Calculated properties

formula  space group  system  functional  E<sub>f</sub> [eV]
LuScTa<sub>2</sub>O<sub>8</sub>  C2  neutral O vacancy (site 2 of 4), pure-element reservoirs, 24-atom supercell  SevenNet-l3i5 (machine-learned potential)  6.25